{"compound": "bare (0001) face of beta-Si3N4", "system": "O atom (bonded to C and Si, and to Si of the surface; O-C 1.45 Å, O-Si 1.99 Å, O-surface Si 1.65 Å) of intact adsorbed Si(OEt)4, θ = 0.67 nm⁻²", "method": "PBEsol ΔSCF on r2SCAN+rVV10 geometries", "remark": "not checked against measurements; the surface is metastable, as it has a lower form; partly dissociated, with a bond stretched by over 18%", "shift in oxygen 1s binding energy from that of oxygen bonded to carbon and silicon in tetraethoxysilane vapour [eV]": 1.01}
{"compound": "bilayer of a-HfO2 on top of a-InGaZn4O7", "system": "O atom (bonded to 1 Ga at 1.97 Å, 2 Zn at 1.98 to 2.06 Å and 1 In at 2.14 Å; 2.6 Å from the defect's centre; 3.5 Å into the amorphous InGaZn4O7 from the interface) at an O vacancy (charge 0; 2.7 Å into the amorphous InGaZn4O7 from the interface) in a stack", "method": "PBEsol ΔSCF on HSE06 geometries", "remark": "atoms' shifts narrowly missed their lab check; one small model of the interface", "O 1s XPS peak shift toward higher binding energy from the average position inside the amorphous InGaZn4O7 before the defect is introduced [eV]": 0.12, "ΔE_init(O 1s) relative to the mean binding energy inside defect-free a-InGaZn4O7 [eV]": 0.24, "total minus initial-state O 1s BE shift, both measured from the mean line inside the amorphous InGaZn4O7 with the defect absent [eV]": -0.12}
{"compound": "gaseous methanesulfonic acid (MeSO3H)", "system": "O atom (bonded to S; one of 2 alike), isolated molecule", "method": "CCSD(T) with a fixed core hole on r2SCAN+rVV10 geometries", "oxygen 1s core-electron binding energy shift (ΔCEBE) from O bonded to 2 H in gaseous H2O [eV]": -1.39}
{"compound": "amorphous phase of In-Ga-Zn-O with 1:4:1 cation stoichiometry", "system": "O atom (of a hydroxyl; neighbours Ga at 1.87 Å (which has 4 O), Ga at 2.15 Å (5 O), In at 2.34 Å (6 O); H at 0.995 Å; 1.0 Å from the defect) at interstitial H (charge +1; as a hydroxyl; nearest metals Ga at 2.2 Å, Zn at 2.4 Å, Ga at 2.7 Å, In at 2.8 Å and In at 2.9 Å)", "method": "HSE06 ΔSCF on r2SCAN geometries", "remark": "a learned potential made the glass; without the cell's charged background, about 0.2 eV higher per unit of positive charge", "XPS chemical shift ΔEb of the O 1s level relative to its mean in the defect-free film [eV]": 1.65}
{"compound": "amorphous phase of In-Ga-Zn-O with 5:1:6 cation stoichiometry", "system": "O atom (of a hydroxyl; neighbours Zn at 2.05 Å (which has 4 O), In at 2.18 Å (6 O), In at 2.22 Å (5 O); H at 1.020 Å; 1.02 Å from the defect) at interstitial H (charge +1; as a hydroxyl; nearest metals Zn at 2.2 Å, In at 2.5 Å, Zn at 2.5 Å, In at 2.5 Å and In at 2.6 Å)", "method": "LAK ΔSCF on r2SCAN geometries", "remark": "a learned potential made the glass; without the cell's charged background, about 0.2 eV higher per unit of positive charge", "XPS chemical shift ΔEb of the O 1s level relative to its mean in the defect-free film [eV]": 0.99}
{"compound": "bilayer of a-HfO2 on top of a-In3GaZn2O8", "system": "O atom (bonded to 1 H at 1.01 Å, 1 Zn at 1.99 Å and 2 In at 2.21 to 2.29 Å; bonded to the added H; 4.0 Å into the amorphous In3GaZn2O8 from the interface) at interstitial H (charge +1; 3.2 Å into the amorphous In3GaZn2O8 from the interface) in a stack", "method": "HSE06 ΔSCF", "remark": "atoms' shifts narrowly missed their lab check; one small model of the interface", "O 1s binding energy shift with respect to the same atom without the defect [eV]": 2.00}
{"compound": "amorphous Ga-Zn oxide (Ga:Zn = 1:1)", "system": "O atom (of a hydroxyl; neighbours Ga at 2.05 Å (which has 3 O), Zn at 2.08 Å (4 O), Ga at 2.15 Å (5 O); H at 0.967 Å; 0.97 Å from the defect) at interstitial H (charge -1; as a hydroxyl; nearest metals Ga at 2.5 Å, Ga at 2.6 Å, Zn at 2.6 Å, Zn at 2.9 Å and Zn at 3.4 Å)", "method": "r2SCAN ΔSCF", "remark": "a learned potential made the glass; metals trap two of the electrons; includes a lasting rearrangement of the glass; without the cell's charged background, about 0.2 eV higher per unit of positive charge", "XPS chemical shift ΔEb of the O 1s level relative to its mean in the defect-free film [eV]": 1.25}
{"compound": "amorphous In-Ga-Zn oxide (In:Ga:Zn = 3:2:1)", "system": "O atom (neighbours Ga at 1.82 Å (which has 4 O), Ga at 1.88 Å (5 O), In at 2.10 Å (5 O); 3.81 Å from the defect) at an O vacancy holding one H (charge -1; as H on metal; the missing O was bonded to 2 In, 1 Ga and 1 Zn; nearest metals Zn at 1.8 Å, Ga at 2.0 Å, In at 2.2 Å, In at 2.6 Å and In at 3.3 Å)", "method": "r2SCAN ΔSCF", "remark": "not checked against measurements; a learned potential made the glass; it may ionize in a larger cell; metals trap two of the electrons, and in HSE06 such forms are almost never as stable as charge +1; includes a lasting rearrangement of the glass; without the cell's charged background, about 0.2 eV higher per unit of positive charge", "XPS chemical shift ΔEb of the O 1s level relative to its mean in the defect-free film [eV]": 0.24}
{"compound": "amorphous In-Zn oxide (In:Zn = 1:1)", "system": "O atom (neighbours Zn at 2.10 Å (which has 4 O), In at 2.19 Å (5 O), Zn at 2.21 Å (5 O), In at 2.30 Å (6 O); 2.35 Å from the defect) at an O vacancy (charge +2; the missing O was bonded to 2 In and 2 Zn; nearest metals Zn at 2.1 Å, In at 2.3 Å, Zn at 2.5 Å, In at 3.0 Å and In at 3.6 Å)", "method": "HSE06 ΔSCF on r2SCAN geometries", "remark": "not checked against measurements; a learned potential made the glass; includes a lasting rearrangement of the glass; without the cell's charged background, about 0.2 eV higher per unit of positive charge", "XPS chemical shift ΔEb of the O 1s level relative to its mean in the defect-free film [eV]": 0.22}
{"compound": "β-Ga2O3", "system": "In_Ga-Si_Ga complex, charge +1, on the Ga site with 6 O at 1.94 to 2.07 Å and the Ga site with 4 O at 1.84 to 1.87 Å, atom: O with 1 Si at 1.64 Å, 1 Ga at 1.88 Å and 1 In at 2.16 Å, 1.6 Å from the defect", "method": "PBEsol ΔSCF on r2SCAN geometries", "remark": "such values missed their lab check", "O 1s XPS chemical shift vs. the equivalent site in the defect-free crystal [eV]": 1.07, "ΔEB(O 1s) relative to the perfect-crystal O site average [eV]": 1.18}
{"compound": "Al2SiO5 on GaN(0001)", "system": "O atom (bonded to 1 Si at 1.56 Å and 1 Al at 1.73 Å with an angle of 163°; 3.3 Å from the defect's centre; 2.7 Å into the amorphous Al2SiO5 from the interface at the Ga face (0001) of GaN) at a Ga dangling bond (backed by three N) with added F (charge 0; 0.2 Å into the GaN from the interface at the Ga face (0001) of GaN) in a stack", "method": "PBEsol ΔSCF on HSE06 geometries", "remark": "atoms' shifts narrowly missed their lab check; one small model of the interface", "O 1s binding energy shift with respect to the same atom without the defect [eV]": -0.23, "initial-state term of ΔEB(O 1s) relative to the same atom in the defect-free model [eV]": -0.29, "core-hole screening contribution to the O 1s shift with respect to the same atom in the absence of the defect [eV]": 0.06}
{"compound": "orthorhombic Hf0.5Zr0.5O2 capacitor with W(001) electrodes and 6.0 excess oxygen atoms per nm²", "system": "O atom (bonded to 1 W at 2.00 Å and 2 Zr at 2.09 to 2.12 Å; 3.4 Å from the defect's centre; 2.1 Å into the orthorhombic Hf0.5Zr0.5O2 from the electrode's outer plane that the polarization points towards) at C on O's site (in the electrode's outer plane that the polarization points towards) in a stack", "method": "r2SCAN ΔSCF", "remark": "atoms' shifts narrowly missed their lab check; one small model of the interface; the stack has a lower, rebuilt form; atoms move off their sites", "O 1s binding energy shift with respect to the same atom without the defect [eV]": 0.77}